Simulation summary

Within PBEsol, InSc7O12 [Pm] (remark: doubtful: the cell and its end members may not have kept one structure) is found to have an E_mix (ref. Sc2O3 and In2O3, both Pnma) of 9.139 meV per atom.
InScO3 [Pmn21] was studied in rev-vdW-DF2 (remark: doubtful: it includes the strain energy of another functional's geometry), where its E_mix (ref. Sc2O3 and In2O3, both Pnma) equals 24.33 meV per atom.